First-principles data

crystal & symmetry & method & result \\
\hline
LaSe2 & P2_1/c & r²SCAN+rVV10 & shear modulus 38.1 GPa; Young's modulus 96.4 GPa; Poisson ratio 0.26; density 6.33 g/cm³; hydrostatic bulk modulus 68.3 GPa; universal anisotropy index 0.26 \\
GaTi3VSe8 & R3m & r2SCAN meta-GGA & formation energy -1.18 eV/atom \\
Ti4ZnSi7 & I-4m2 & r2SCAN meta-GGA & shear modulus 108 GPa; Young's modulus 255 GPa; Poisson ratio 0.18; density 4.38 g/cm³; hydrostatic bulk modulus 132 GPa; universal anisotropy index 0.40 \\
CaNi2O4 & P2/c & r²SCAN+U & formation energy -1.67 eV/atom \\
Ti10Ga6C & P-31m & r2SCAN meta-GGA & magnetic moment 0.00 μB/atom \\
Ca3Hg2 & P4/mbm & r2SCAN meta-GGA & absorption of a small sphere in water (400 to 700 nm) 52 μm²/μm³; absorption of a small sphere in water (700 to 1350 nm) 4.7 μm²/μm³ \\
ScHf3Ru4 & Pmmm & r2SCAN meta-GGA & states at the Fermi level per eV per atom of its element (Sc 3d) 0.13; states at the Fermi level per eV per atom of its element (Hf 5d) 0.15; states at the Fermi level per eV per atom of its element (Ru 4d) 0.15 \\
ZnTeI & C2/m & r²SCAN+rVV10 & electrons per atom (filled shells, Zn 3d) 10; band centre from the valence band top (filled shells, Zn 3d) -6.92 eV; electrons per atom (filled shells, Te 5s) 1.9; band centre from the valence band top (filled shells, Te 5s) -11.04 eV; electrons per atom (filled shells, Te 5p) 4.5; band centre from the valence band top (filled shells, Te 5p) -2.45 eV \\
YPd7Sb2 & I4/mmm & r2SCAN meta-GGA & states at the Fermi level 0.41 per eV per atom \\
Y4Mg3 & I4/mmm & r2SCAN meta-GGA & volume 29.0 Å³/atom \\
C8H16N2O4 & P2_1 & HSE06 hybrid DFT & calculated band gap 6.20 eV \\
La2Ag6Al9 & P6/mmm & r2SCAN meta-GGA & resistivity times mean free path along worst axis 27.0 ×10⁻¹⁶ Ω m² \\
Ba2CuPuO6 & I4/m & r²SCAN+U & field gradient Vzz (Ba) -1.82 ×10²¹ V/m²; field gradient's asymmetry (Ba) 0.27; quadrupole coupling size (Ba) 10.4 MHz; highest NQR line (Ba) 5.25 MHz; field gradient Vzz (Cu) -13.0 ×10²¹ V/m²; field gradient's asymmetry (Cu) 0.02 \\
Mg4Ni3In8 & P-4m2 & r2SCAN meta-GGA & nearest neighbours (Ni–In) 2.57 Å; nearest neighbours (Mg–Ni) 2.71 Å; nearest neighbours (In–In) 3.09 Å \\
SrAg5Zn7 & Imm2 & r2SCAN meta-GGA & formation energy -0.07 eV/atom \\
Ti4FeN2 & Cmcm & r2SCAN meta-GGA & mean Bader basin volume (Ti) 9.7 Å³; mean Bader basin volume (Fe) 19.8 Å³; mean Bader basin volume (N) 11.5 Å³ \\
RhPt6Au & C2/m & r2SCAN meta-GGA & Curie temperature 361 K; mean field temperature 495 K; Curie Weiss temperature 457 K; magnon bandwidth 768 meV \\
Pt2NbAl & P4/mmm & r2SCAN meta-GGA & interband ε2 (0.5 eV) 45; interband ε2 (0.75 eV) 36; interband ε2 (1 eV) 29; interband ε2 (1.25 eV) 27; interband ε2 (1.5 eV) 24; interband ε2 (2 eV) 15 \\
GaP3O9 & Cc & r2SCAN meta-GGA & distance to the next valence band 0.04 eV \\
Ni2P & Pnma & r2SCAN meta-GGA & interband ε2 (0.5 eV) 55; interband ε2 (0.75 eV) 23; interband ε2 (1 eV) 21; interband ε2 (1.25 eV) 23; interband ε2 (1.5 eV) 21; interband ε2 (2 eV) 17 \\
Ta2PtSe6 & C2/m & r²SCAN+rVV10 & nearest neighbours (Pt–Se) 2.50 Å; nearest neighbours (Ta–Se) 2.56 Å \\
Ta2Mn3Ru & P63/mmc & r2SCAN meta-GGA & formation energy -0.18 eV/atom \\
Bi2PdO4 & I4cm & r2SCAN meta-GGA & permittivity at 633 nm (ε1) 7.5; permittivity at 633 nm (ε2) 1.6 \\
C7H6AgN5 & P21/c & HSE06 hybrid DFT & calculated band gap 3.86 eV \\
ZnIn2Po4 & I-4 & r²SCAN+rVV10 & mean Bader charge (Zn) 0.43 e; mean Bader charge (In) 0.62 e; mean Bader charge (Po) -0.42 e \\
LiAgO2 & P42/mmc & r2SCAN meta-GGA & electron density of states mass 1.7 m_e; effective density of conduction states at 300 K 5.4e+19 per cm³; distance to the next conduction band 0.74 eV; hole mass 2.5 m_e; hole density of states mass 5.9 m_e; effective density of valence states at 300 K 3.6e+20 per cm³ \\
Li2Fe2Br7 & Pc & r²SCAN+U+rVV10 & volume 28.8 Å³/atom \\
SrPb2Br6 & R-3m & r²SCAN shifted to the HSE06 gap + spin-orbit coupling & onset of direct absorption at 1 per μm 3.03 eV; calculated onset above band gap 0.24 eV; onset of direct absorption at 10 per μm 3.61 eV; direct absorption at 589 nm 0.00 per μm; efficiency of an ideal solar cell 0.5 μm thick by direct absorption 3.8 % \\
Sr2CoCuSn4 & Amm2 & r2SCAN meta-GGA & quadrupole coupling size (Cu) 10.5 MHz; highest NQR line (Cu) 5.33 MHz \\
CsBaTaS4 & P2_1/m & r²SCAN+rVV10 shifted to the HSE06 gap & refractive index at 589 nm (nearly perpendicular to the ab plane) 2.18; refractive index at 589 nm (along b) 2.21; refractive index at 589 nm (at 7° from a) 2.24 \\
GdRhIn2 & Cmcm & r2SCAN meta-GGA & states at the Fermi level per eV per atom of its element (Gd 5d) 0.61; states at the Fermi level per eV per atom of its element (Gd 4f) 0.033; states at the Fermi level per eV per atom of its element (Rh 4d) 0.36; states at the Fermi level per eV per atom of its element (In 5s) 0.049; states at the Fermi level per eV per atom of its element (In 5p) 0.36 \\
InNbTe2 & P-6m2 & r²SCAN+rVV10 & colour CIELAB (L*) 70; colour CIELAB (a*) 4; colour CIELAB (b*) 1; colour CIELAB (C*) 4 \\